First-principles data

At the PET-OMAD-S (machine-learned potential) level, TiV<sub>2</sub>Ru in F-43m shows a polycrystalline P-wave velocity of 5.851 km/s, a polycrystalline transverse sound velocity of 2.582 km/s and a Debye temperature derived from elastic moduli of 364.4 K.
According to GGA-PBEsol, Ni<sub>2</sub>Cu (0 0 1) in I4<sub>1</sub>/amd (15.7 Å film) has an E<sub>surf</sub> of 2.2 J/m².
At the HISS level, an ultrathin sheet of SiSe in Cmc2<sub>1</sub> (2 layers) shows a conduction band minimum below the vacuum level of 4.0 eV.
According to HISS, ScHf<sub>2</sub>Zr<sub>3</sub>N<sub>6</sub> (0 1 0) in C2/m (14.4 Å film) has a computed energy band gap of 0.0 eV.
According to r2SCAN meta-GGA, a Sr<sub>Ca</sub><sup>0</sup> center in SrCaPt in F-43m (48-atom cell, from the pure elements) has a formation energy E<sub>f</sub> of 0.1 eV.
At the v2-sregTM level, EuCoRuSi<sub>2</sub> in I-4m2 shows a net magnetization of 1.4 Bohr magnetons per atom.
At the r2SCAN meta-GGA level, an In<sub>Hf</sub><sup>0</sup> center in MgIn<sub>2</sub>HfO<sub>6</sub> in R3 (40-atom cell, from the pure elements) (remark: doubtful) shows a formation energy E<sub>f</sub> of 7.9 eV.
According to r2SCAN meta-GGA, the (001) surface of ScHfAg in Pnma (18.1 Å film) has a mean distance to the closest neighbouring atom of 2.955 Å, a distance between the top and bottom atomic planes of the slab of 16.16 Å and a minimum atomic pair distance r<sub>min</sub> of 2.912 Å.